PET-OMat-S (machine-learned potential) predicts that intermetallic Ti$_6$PdPt (Pm$\bar{3}$, #200) has a transverse speed of sound in a polycrystal of 2.609 km/s and an elastic Debye temperature of 345.5 K.
BEEF-vdW gives Ac$_2$Ba$_2$O$_4$IBr (Amm2, #38) a transverse speed of sound in a polycrystal of 1.486 km/s and an elastic Debye temperature of 163.6 K.